First-principles data

Q: What does MACE-MPA-0 (machine-learned potential) give for ScCu2GaO4 in P-3m1, trigonal?
A: The volume is 12 Å³/atom.